Simulation summary

## amorphous oxide of Ga and Zn in the atomic ratio 1:5, O atom (bonded to 1 Ga and 2 Zn; 3.88 Å from the defect) at interstitial H (charge +1; as a hydroxyl; nearest metals Zn at 2.4 Å, Zn at 2.4 Å, Zn at 2.5 Å, Zn at 2.5 Å and Zn at 2.7 Å)
LAK on r2SCAN geometries results
remark: such values missed their lab check; a learned potential made the glass
C_Q(¹⁷O): 5.30 MHz

## amorphous oxide of In and Zn in the atomic ratio 1:5, O atom (bonded to 1 In and 3 Zn; 2.96 Å from the defect) at an O vacancy holding one H (charge +1; as H on metal; the missing O was bonded to 4 Zn; nearest metals Zn at 1.9 Å, Zn at 2.0 Å, Zn at 2.0 Å, Zn at 2.6 Å and In at 3.0 Å)
r2SCAN results
remark: such values missed their lab check; a learned potential made the glass
C_Q(¹⁷O): 2.39 MHz
electric field gradient asymmetry parameter: 0.41

## amorphous In-Ga-Zn oxide (In:Ga:Zn = 1:4:1), O atom (bonded to 1 In and 2 Ga at 1.85 to 2.10 Å), defect-free, quenched sample 6
LAK on r2SCAN geometries results
remark: such values missed their lab check; a learned potential made the glass
C_Q(¹⁷O): 5.77 MHz

## amorphous In-Ga-Zn oxide (In:Ga:Zn = 2:3:1), O atom (bonded to 1 In and 2 Ga; 2.98 Å from the defect) at an O vacancy (charge 0; the missing O was bonded to 1 In and 2 Ga; nearest metals Ga at 1.7 Å, Ga at 1.8 Å, In at 2.6 Å, In at 3.2 Å and Zn at 3.5 Å)
r2SCAN results
remark: such values missed their lab check; a learned potential made the glass
C_Q(¹⁷O): 4.19 MHz
electric field gradient asymmetry parameter: 0.44

## In-Ga-Zn oxide (amorphous, 10:1:1 metal atomic ratio), O atom (bonded to 2 Ga and 1 Zn; 2.88 Å from the defect) at interstitial H (charge -1; as H on metal; nearest metals In at 1.9 Å, In at 2.1 Å, Ga at 2.3 Å, Ga at 2.6 Å and In at 2.8 Å)
r2SCAN results
remark: such values missed their lab check; a learned potential made the glass; usually not the lowest form at this charge
C_Q(¹⁷O): 3.76 MHz
electric field gradient asymmetry parameter: 0.76

## amorphous oxide of Ga and Zn in the atomic ratio 2:1, O atom (bonded to 2 Ga and 1 Zn; 2.92 Å from the defect) at an O vacancy (charge 0; the missing O was bonded to 3 Ga; nearest metals Ga at 1.4 Å, Ga at 1.5 Å, Ga at 2.8 Å, Ga at 3.4 Å and Ga at 3.6 Å)
r2SCAN results
remark: such values missed their lab check; a learned potential made the glass; includes a lasting rearrangement of the glass
C_Q(¹⁷O): 5.75 MHz
electric field gradient asymmetry parameter: 0.48

## In-Ga-Zn oxide (amorphous, 1:2:1 metal atomic ratio), O atom (bonded to 1 In and 2 Ga; 3.77 Å from the defect) at interstitial H (charge -1; as a hydroxyl; nearest metals Ga at 2.3 Å, Ga at 2.4 Å, In at 2.5 Å, Ga at 2.6 Å and In at 2.9 Å)
r2SCAN results
remark: such values missed their lab check; a learned potential made the glass; metals trap two of the electrons, and in HSE06 such forms are almost never as stable as charge +1; includes a lasting rearrangement of the glass
C_Q(¹⁷O): 5.15 MHz
electric field gradient asymmetry parameter: 0.67

## amorphous oxide of In and Zn in the atomic ratio 2:1, O atom (bonded to 2 In and 1 Zn at 1.93 to 2.23 Å), defect-free, quenched sample 5
LAK on r2SCAN geometries results
remark: such values missed their lab check; a learned potential made the glass
C_Q(¹⁷O): 4.60 MHz